DFT results

r²SCAN+rVV10 gives the InGaAs$_{2}$(001) [zincblende (100)]/Cu$_{2}$ZnSiTe$_{4}$(001) interface an ideal work of separation of 1.25 J/m^2, a shortest nearest-neighbour distance across the interface of 2.35 Å and an interface dipole barrier of 0.53 eV.
r²SCAN+rVV10 with HSE06 band edges predicts that an Er$_{2}$O$_{2}$Se(0001)/tetragonal PbTiO$_{3}$(100) junction (remark: 4f levels left out) has a valence band step from PbTiO$_{3}$ to Er$_{2}$O$_{2}$Se of 1.45 eV and a conduction band step from PbTiO$_{3}$ to Er$_{2}$O$_{2}$Se of 1.57 eV.
r²SCAN with hybrid band edges gives the 4H-SiC–Sr$_{0.8}$Ga$_{0.2}$O$_{1.1}$ interface (remark: a learned potential made the glass) a valence band step from Sr$_{0.8}$Ga$_{0.2}$O$_{1.1}$ to 4H-SiC of 1.90 eV.
r²SCAN predicts that the Sc$_{5}$Si$_{3}$/Si(001) interface, with interfacial Ge has an interfacial energy of 0.79 J/m^2.
r²SCAN predicts that the RhGe/GaAs(001) interface has an interfacial energy of 1.07 J/m^2.
r²SCAN+rVV10 predicts that the Zr$_{3}$Ge(100)/TiIr$_{3}$(100) interface has an ideal work of separation of 5.25 J/m^2, a shortest nearest-neighbour distance across the interface of 2.47 Å and a Φ(Zr$_{3}$Ge) − Φ(TiIr$_{3}$) of -1.54 eV.
r²SCAN+rVV10 with HSE06 band edges gives the In(101)–corundum-structured Ga$_{2}$O$_{3}$(0001) interface a barrier height Φ$_{Bn}$ of 1.47 eV.
r²SCAN+rVV10 gives the Ga(010)–N-terminated ε-TaN-structured TaN(11$\bar{2}$1) interface an ideal work of separation of 1.92 J/m^2, a W$_{ad}$ (capped at 2γ_metal) of 1.92 J/m^2, a wetting angle of 63 degrees and a separation between the metal and substrate slabs of 1.33 Å.
r²SCAN+rVV10 gives the CaSb$_{2}$O$_{6}$(11$\bar{2}$0)/Ca$_{2}$Sn(100) interface an ideal work of separation of 3.18 J/m^2, a shortest nearest-neighbour distance across the interface of 2.11 Å and an interface dipole barrier of 2.84 eV.
HSE06 + spin-orbit coupling gives Zn0.125Mg0.875S0.6875Se0.3125/ZnS0.6875Se0.0625Te0.25 on ZnSe(001) a conduction band step from Zn$_{0.125}$Mg$_{0.875}$S$_{0.6875}$Se$_{0.3125}$ to ZnS$_{0.6875}$Se$_{0.0625}$Te$_{0.25}$ of -0.223 eV, a valence band step from ZnS$_{0.6875}$Se$_{0.0625}$Te$_{0.25}$ to Zn$_{0.125}$Mg$_{0.875}$S$_{0.6875}$Se$_{0.3125}$ of -1.298 eV, a theoretical band gap E$_{g}$ of Zn$_{0.125}$Mg$_{0.875}$S$_{0.6875}$Se$_{0.3125}$ of 3.769 eV and a theoretical band gap E$_{g}$ of ZnS$_{0.6875}$Se$_{0.0625}$Te$_{0.25}$ of 2.248 eV.
r²SCAN+rVV10 gives the Hf$_{3}$Ge$_{2}$(111)/TaAs(101) interface an ideal work of separation of 3.53 J/m^2, a shortest nearest-neighbour distance across the interface of 2.51 Å and a Φ(Hf$_{3}$Ge$_{2}$) − Φ(TaAs) of -0.75 eV.
r²SCAN+rVV10 with HSE06 band edges gives ML HfS$_{2}$ on a Mo(111) electrode (remark: this method failed a lab check: a barrier's change between two contacts, against spectra) a barrier height Φ$_{Bn}$ of 0.354 eV and a barrier height Φ$_{Bp}$ of 1.699 eV.
r²SCAN with HSE06 band edges gives a crystalline HfZr gate on ZrO$_{2}$, with 4.5 O/nm² at the interface (remark: a learned potential made the glass; doubtful) a barrier height Φ$_{Bp}$ of 4.266 eV.
r²SCAN+rVV10 gives the tetragonal PbTiO$_{3}$(100)/Ge(100) interface a shortest nearest-neighbour distance across the interface of 1.97 Å and an interface dipole barrier of -0.91 eV.
dielectric-dependent PBE0 gives the Si–Hf$_{0.6}$La$_{0.4}$O$_{1.8}$ interface (remark: a learned potential made the glass; this method failed its lab check) a theoretical electronic band gap of the insulating layer of 5.835 eV.
r²SCAN gives a Co$_{3}$Bi gate on ZrO$_{2}$ (remark: a learned potential made the glass; this method failed a lab check: effective work function on HfO₂) an eWF of 4.362 eV.
r²SCAN+rVV10 with HSE06 band edges predicts that Fe$_{2}$O$_{3}$(10$\bar{1}$1) with a LaPb$_{3}$(100) overlayer (remark: this method failed a lab check: a barrier's change between two metals on one substrate) has a barrier height Φ$_{Bn}$ of 1.18 eV and a barrier height Φ$_{Bp}$ of 2.26 eV.
r²SCAN+rVV10 gives the CoAl(110)/Ga$_{2}$AsP(100) [zincblende (110)] interface (remark: this method failed a lab check: work of separation) an ideal work of separation of 2.16 J/m^2.
r²SCAN+rVV10 predicts that the CrSi$_{2}$(10$\bar{1}$0)/LuNiSb(110) interface has a shortest nearest-neighbour distance across the interface of 2.28 Å.
r²SCAN+rVV10 gives P-4m2 AlGaAs2(112) [zincblende (110)] on R3c BiFeO3(11-20) an ideal work of separation of 1.70 J/m^2, a shortest nearest-neighbour distance across the interface of 1.75 Å and an interface dipole barrier of 0.24 eV.
r²SCAN+rVV10 gives the GdSb(100)/Ca(100) interface an ideal work of separation of 1.09 J/m^2, a shortest nearest-neighbour distance across the interface of 3.03 Å and a Φ(GdSb) − Φ(Ca) of 1.26 eV.
a dielectric-dependent hybrid + spin-orbit coupling gives β-Al0.75In0.25GaO3/β-Al1.5In0.25Ga0.25O3 on β-Ga2O3(010) a conduction band step from β-Al$_{0.75}$In$_{0.25}$GaO$_{3}$ to β-Al$_{1.5}$In$_{0.25}$Ga$_{0.25}$O$_{3}$ of 0.465 eV, a theoretical band gap E$_{g}$ of β-Al$_{0.75}$In$_{0.25}$GaO$_{3}$ of 5.541 eV and a theoretical band gap E$_{g}$ of β-Al$_{1.5}$In$_{0.25}$Ga$_{0.25}$O$_{3}$ of 6.176 eV.
r²SCAN with hybrid band edges predicts that the ML MoS$_{2}$–Si$_{0.6}$Ga$_{0.4}$O$_{1.8}$ interface (remark: a learned potential made the glass; this method failed its lab check) has a conduction band step from MoS$_{2}$ to Si$_{0.6}$Ga$_{0.4}$O$_{1.8}$ of 1.469 eV and a valence band step from Si$_{0.6}$Ga$_{0.4}$O$_{1.8}$ to MoS$_{2}$ of 3.758 eV.
r²SCAN with HSE06 band edges gives the Hf$_{2}$Pd/ZnO(000$\bar{1}$) interface (remark: this method failed its lab check) a barrier height Φ$_{Bn}$ of -0.31 eV and a barrier height Φ$_{Bp}$ of 2.81 eV.